Calculated properties

formula & space group & theory & result \\
\hline
CrO2 & Pnma & r2SCAN+U & worst-axis ρ$_{0λ}$ 109 ×10⁻¹⁶ Ω m²; spin polarization P of the electric current 100 % \\
Ru$_2$InSi & P4/mmm & r²SCAN & worst-axis ρ$_{0λ}$ 16.5 ×10⁻¹⁶ Ω m² \\
Rh2Se & Cmcm & r2SCAN+rVV10 & worst-axis ρ$_{0λ}$ 242 ×10⁻¹⁶ Ω m² \\
ScMg & Pmmn & r²SCAN & worst-axis ρ$_{0λ}$ 28.8 ×10⁻¹⁶ Ω m²; spin polarization P of the electric current -11 % \\